DFT results

Within PBEsol, the ordered Mg0.5Zn0.5Se (11-20) surface [P3m1] (6.2 Å slab) is found to have an electron affinity χ of 3.59 eV.
Within revPBE, delta-titanium mononitride is found to have a D(E) averaged from about 0.4 eV below to about 0.4 eV above EF of 0.418 states/eV per atom.
NiPdSi [Amm2] was studied in PBE, where its formation energy equals -0.52 eV/atom.
Within r²SCAN, neutral interstitial N (N_i) in NbSi2 (niobium disilicide) [P3212] (27-atom simulation cell, Nb-rich chemical potentials) (remark: doubtful: it includes the strain energy of another functional's geometry) is found to have an energy of formation of 1.32 eV.